Computed values

orthorhombic Y4ZnGa3(100) surface (Imm2, #44), 6.0 Å film by DFT-PBEsol -> DOS near E_F (about ±0.2 eV) 1.195 states/eV per atom
monoclinic NbW2Mo2S10 (Cm, #8), atomically thin sheet, 2 layers by rVV10 -> DOS near E_F (about ±0.2 eV) 0.273 states/eV per atom
tetragonal Zr2Sn(101) surface (I4/mcm, #140), 6.6 Å film by DFT (r2SCAN) -> DOS near E_F (about ±0.2 eV) 1.080 states/eV per atom
SrAu2AgZn2 (P-3m1), (11-20) surface, 4.5 Å film by r²SCAN+D4 (remark: doubtful) -> DOS near E_F (about ±0.2 eV) 0.332 states/eV per atom
Ti3VCN3 (R3m), (11-20) surface, 7.4 Å film by vdW-DF-C09 -> DOS near E_F (about ±0.2 eV) 0.517 states/eV per atom
Zr5In3 (Fmmm), (110) surface, 5.1 Å film by HSE12 -> DOS near E_F (about ±0.2 eV) 0.659 states/eV per atom
monoclinic In8Sn3(100) surface (C2/m, #12), 10.2 Å film by vdW-DF -> DOS near E_F (about ±0.2 eV) 0.390 states/eV per atom
Fe4Ni5, (100) film, about 11 Å thick ({110} on the underlying cubic axes) by DFT-PBEsol -> DOS near E_F (about ±0.2 eV) 1.092 states/eV per atom, spin polarisation near the Fermi level -66.81 %, maximum local spin moment 2.935 Bohr magnetons
rhombohedral V2GaC(11-20) surface (R-3m, #166), 8.7 Å film by BLYP -> DOS near E_F (about ±0.2 eV) 0.710 states/eV per atom
Hf5C4N, (100)-cut slab, about 11 Å thick ({310} on the underlying cubic axes), with O for the outermost C by DFT-PBEsol -> DOS near E_F (about ±0.2 eV) 0.234 states/eV per atom
YPt3As (I4mm) by HISS -> DOS near E_F (about ±0.2 eV) 0.305 states/eV per atom
Sc4SbTe3 (I4/mmm) by r²SCAN-L -> DOS near E_F (about ±0.2 eV) 0.693 states/eV per atom
tetragonal TiPtAuCu(100) surface (I-4m2, #119), 5.8 Å film by DFT-PBEsol -> DOS near E_F (about ±0.2 eV) 1.026 states/eV per atom
tetragonal BaCo2Ge2 (I4/mmm, #139) by DFT-PBEsol -> DOS near E_F (about ±0.2 eV) 0.391 states/eV per atom
rhombohedral SrNiSi2(10-10) surface (R-3m, #166), 4.5 Å film by r²SCAN+rVV10 (remark: doubtful) -> DOS near E_F (about ±0.2 eV) 0.492 states/eV per atom
hexagonal HfV6Sn6(10-11) surface (P6/mmm, #191), 8.3 Å film by r²SCAN+rVV10+SOC -> DOS near E_F (about ±0.2 eV) 0.630 states/eV per atom
NbRuCo, (11-20) film, about 8 Å thick, with Al for the outermost Co by DFT-PBEsol -> DOS near E_F (about ±0.2 eV) 0.726 states/eV per atom
tetragonal ZrPdIn2(110) surface (P4/mmm, #123), 4.5 Å film by r²SCAN+D3(BJ) -> DOS near E_F (about ±0.2 eV) 0.959 states/eV per atom
tetragonal Mg3Ir2Ag(110) surface (P4/mmm, #123), 4.5 Å film by DFT-PBEsol (remark: doubtful) -> DOS near E_F (about ±0.2 eV) 0.920 states/eV per atom
rhombohedral Ba4Au3(0001) surface (R-3m, #166), 9.1 Å film by DFT-PBEsol -> DOS near E_F (about ±0.2 eV) 1.060 states/eV per atom
rhombohedral SrMg2Cu2Sn2(11-20) surface (R-3m, #166), 11.2 Å film by DFT-PBEsol -> DOS near E_F (about ±0.2 eV) 0.345 states/eV per atom
tetragonal Mg3Sc4Rh(110) surface (P4/mmm, #123), 11.5 Å film by DFT-PBEsol -> DOS near E_F (about ±0.2 eV) 1.069 states/eV per atom, maximum local spin moment 0.067 Bohr magnetons
theta-CuGa2(001) surface, 17.3 Å film by WC -> DOS near E_F (about ±0.2 eV) 0.382 states/eV per atom
YFeIrSi2 (I-4m2), (100) surface, 4.0 Å film by hybrid DFT (HSE06) -> DOS near E_F (about ±0.2 eV) 0.487 states/eV per atom, spin polarisation near the Fermi level -16.26 %, maximum local spin moment 3.039 Bohr magnetons
tetragonal TiTaNbRu3(110) surface (P4mm, #99), 8.6 Å film by TASK (remark: doubtful) -> DOS near E_F (about ±0.2 eV) 0.774 states/eV per atom
tetragonal CaAg2Ga2(100) surface (P4/nmm, #129), 8.6 Å film by WC (remark: doubtful) -> DOS near E_F (about ±0.2 eV) 0.521 states/eV per atom
hexagonal Mg4IrRhGe2(11-20) surface (P-6m2, #187), 4.3 Å film by hybrid DFT (HSE06) -> DOS near E_F (about ±0.2 eV) 0.619 states/eV per atom
LaCo2Ga5 (Immm), (100) surface, 4.0 Å film by BEEF-vdW -> DOS near E_F (about ±0.2 eV) 0.719 states/eV per atom
Ta2Nb2Ru (I4/mmm), (001) surface, 16.3 Å film by hybrid DFT (HSE06) -> DOS near E_F (about ±0.2 eV) 0.870 states/eV per atom
orthorhombic vanadium monosulfide (Pnma, #62) by hybrid DFT (HSE06) -> DOS near E_F (about ±0.2 eV) 0.612 states/eV per atom
TiCoGe, (10-10)-cut slab, about 10 Å thick (on the ordered crystal's own axes), with Pd for the outermost Co by DFT (r2SCAN) -> DOS near E_F (about ±0.2 eV) 0.785 states/eV per atom
Nb4AgSnC2 (P-6m2), (11-20) surface, 6.3 Å film by DFT-PBEsol -> DOS near E_F (about ±0.2 eV) 0.691 states/eV per atom